ErFeNiSi2 (I-4m2) by DFT (PBE) → magnetic moment 0.53 Bohr magnetons per atom
W₂CoAl₅ (#123) by DFT (PBEsol) → magnetic moment 0.20 Bohr magnetons per atom
VSeTe, 2D form by DFT-LDA → magnetic moment 0.15 Bohr magnetons per atom
KBaFe₄As₄ (#12), (100) plane strained biaxially by +2.25%, remaining dimensions unchanged by DFT (PBEsol) → magnetic moment 0.15 Bohr magnetons per atom
LiNiGaCl6 (P-31c) by r2SCAN meta-GGA (remark: not the ground state) → magnetic moment 0.22 Bohr magnetons per atom
LiMnPO₄ (#82) by PW91 → magnetic moment 0.71 Bohr magnetons per atom
Ni3Au (Pm-3m) by AM05 → magnetic moment 0.39 Bohr magnetons per atom; vs experimental value: Ni0.75Au0.25 (alloy, Fm-3m): saturation moment per atom 0.32 μB (quenched solid solution, from saturation magnetisation extrapolated to 0 K)
LaCrO3 (Pnma), spins alternating (110) planes by PBEsol+U → magnetic moment 0.00 Bohr magnetons per atom
Hf₂FePt₃ (#166) by r2SCAN meta-GGA → magnetic moment 0.37 Bohr magnetons per atom
Fe₂CoPd₅ (#123), +1.5% biaxial strain parallel to (100) by BLYP → magnetic moment 1.21 Bohr magnetons per atom
Eu₃AsBr₃ (#214) by PBE+U → magnetic moment 3.00 Bohr magnetons per atom
SrMnPbBi (#139) by DFT (PBEsol) (remark: not the ground state) → magnetic moment 0.98 Bohr magnetons per atom